DFT results

## H_i point defect near the interface of a-Al₂O₃ on a-InGaZnO₄, 4.5 Å into the amorphous InGaZnO4 from interface 1, bonded to 1 O at charge +1, bonded to 1 Ga at charge -1
HISS results
remark: one site in one model; one charge is only metastable; the glass itself may hold the carrier; its depth differs with its charge; the same calculation in HSE06 missed its lab check
ε(+1/-1) − E_VBM, a-InGaZnO₄: 3.74 eV

## V_O near the a-SiO₂/a-InGaZnO₄ interface, 0.7 Å into the amorphous InGaZnO4 from interface 2, at a site bonded to 1 In + 1 Si + 1 Zn
TASK results
remark: one site in one model; a metastable level in HSE06; the glass itself may hold the carrier; the same calculation in HSE06 missed its lab check
ε(+1/0) − E_VBM, a-InGaZnO₄: 2.17 eV